Calculated properties

[r2SCAN meta-GGA] YCu3Ga2 (P6/mmm), Zn substituting for Ga, 1 in 12: ΔE_sub = 0.28 eV
[vdW-DF2] CdLiCsTe2 (I-4m2), substitutional K on the Cs site, 1 out of 9 (remark: doubtful: it includes the strain energy of another functional's geometry): ΔE_sub = 0.37 eV
[mBEEF] 3R-GaSe, substitutional Bi on the Ga site (site 1 of 2), 1 out of 14 (remark: doubtful: it includes the strain energy of another functional's geometry): ΔE_sub = 2.11 eV
[DFT (PBEsol)] Pt3Al (P4/mbm), Ga substituting for Pt (site 2 of 3), 1 in 24: ΔE_sub = -0.74 eV
[r²SCAN+D3(BJ)-ATM] Sn2GeS2Se4 (P3m1), substitutional Ga on the Sn site (next to 3 S and 3 Se), 1 out of 8: ΔE_sub = 0.59 eV
[rVV10] Sn4TiS5Se5 (P3m1), substitutional Br on the Se site (site 3 of 5), 1 out of 15 (remark: doubtful): ΔE_sub = -0.68 eV
[r²SCAN+SOC] WB (C2/c), substitutional S on the B site, 1 out of 14 (remark: doubtful: it includes the strain energy of another functional's geometry): ΔE_sub = 4.49 eV
[DFT (PBEsol)] ordered Hf0.5Ti1.5NbC3 (C2/m), substitutional Cl on the C site (site 2 of 2), 1 out of 18 (remark: doubtful): ΔE_sub = 1.08 eV
[r²SCAN+SOC] rock-salt TaC (Fm-3m), substitutional Rh on the Ta site, 1 out of 16 (remark: doubtful): ΔE_sub = 4.03 eV
[MACE-MPA-0 (machine-learned potential)] ordered HgS0.4Te0.6 (I-4m2), substitutional I on the S site, 1 out of 10: ΔE_sub = -0.57 eV
[PET-OMat-S (machine-learned potential)] In3Ni2 (P-3m1), substitutional Re on the Ni site, 1 out of 12: ΔE_sub = 2.21 eV
[DFT (PBEsol)] MnCrV3 (C2/c), substitutional Re on the Mn site, 1 out of 6: ΔE_sub = -0.04 eV
[AM05] Ni2Ti3Zr2 (C2/m), substitutional Au on the Ni site, 1 out of 8 (remark: doubtful: it includes the strain energy of another functional's geometry): ΔE_sub = 0.08 eV
[r2SCAN meta-GGA] Si-III, substitutional Ga atom, 1 out of 64: ΔE_sub = 0.37 eV
[PET-OMat-S (machine-learned potential)] BiTeO4 (P1), As substituting for Bi (site 3 of 3), 1 in 8 (remark: doubtful: the cell isn't fully relaxed): ΔE_sub = 0.50 eV
[HSE06 hybrid DFT] HfScP2 (I41/amd), substitutional Zr on the Hf site, 1 out of 8: ΔE_sub = -0.27 eV
[HSE06 hybrid DFT] La2Ni2GeSi (P-6m2), Co substituting for Ni (next to 3 Ge), 1 in 8: ΔE_sub = 1.48 eV
[DFT-LDA] SnMn3Ge2 (P6/mmm), substitutional Al on the Sn site, 1 out of 6 (remark: doubtful: it includes the strain energy of another functional's geometry): ΔE_sub = 0.29 eV
[HSE06+D3(BJ)] ordered In0.75Ga0.25Te0.25Se0.75 (Cm), substitutional Br on the Te site (next to 3 In), 1 out of 6 (remark: doubtful: it includes the strain energy of another functional's geometry): ΔE_sub = 0.20 eV
[MACE-MPA-0 (machine-learned potential)] ZrAgPO5 (C2/c), substitutional As on the P site, 1 out of 4: ΔE_sub = 3.87 eV
[HSE06+D3(BJ)] Mo3VSe7Te (Cm), As substituting for Se (site 3 of 5), 1 in 28: ΔE_sub = 1.33 eV
[r2SCAN meta-GGA] full-Heusler GaCo2Fe, substitutional Rh on the Fe site, 1 out of 8 (remark: doubtful: it includes the strain energy of another functional's geometry): ΔE_sub = 0.99 eV
[HSE06 hybrid DFT] YbCuSb (P63/mmc), Pd substituting for Cu, 1 in 8 (remark: doubtful: it includes the strain energy of another functional's geometry): ΔE_sub = -0.83 eV
[r²SCAN+D3(BJ)-ATM] TaGaO4 (Cmmm), substitutional F on the O site (next to 1 Ga and 2 Ta), 1 out of 16: ΔE_sub = 0.32 eV